1. rutile SnO2 (space group P42/mnm), Ba on Sn's site: r²SCAN with HSE06 band edges (remark: further charges may be stable) number of unpaired spins in charge state +2 2, number of unpaired spins in charge state -1 1, number of unpaired spins in charge state -2 0.00
2. In2Se3 (indium sesquiselenide) (space group Imm2), Zn atom occupying an In lattice site (ZnIn): r²SCAN+rVV10 with HSE06 band edges (remark: further charges may be stable) number of unpaired spins in charge state 0 1, number of unpaired spins in charge state -1 0.00